First-principles data

[r²SCAN] Zr5Ga2Sb (I4/mcm, #140): compression modulus = 118 GPa
[r²SCAN] LaGa (Pm-3m, #221): E_f = -0.62 eV/atom